Simulation summary

## Al2 Ni1 O8 Pt1 [Pmmm, #47]
r²SCAN results
average distance between Ni and its 6 nearest neighbours: 1.864 angstrom

## F5 Ni1 [C2/c, #15]
rev-vdW-DF2 results
average distance between Ni and its 6 nearest neighbours: 1.798 angstrom

## Ni1 Pd1 Sb4 [P21/c, #14]
r²SCAN results
average distance between Ni and its 6 nearest neighbours: 2.596 angstrom